{"formula": "amorphous InGaZnO4 of low density (5.53 g/cm³)", "case": "O atom (bonded to 3 Ga; 2.46 Å from the defect) at an O vacancy (charge 0; the missing O was bonded to 2 Ga and 2 Zn; nearest metals Ga at 1.2 Å, Zn at 1.8 Å, Zn at 1.9 Å, Ga at 2.6 Å and Ga at 2.9 Å)", "xc": "r2SCAN", "remark": "such values missed their lab check; a learned potential made the glass", "quadrupole coupling C_Q of ¹⁷O [MHz]": 5.78, "field-gradient asymmetry η": 0.26}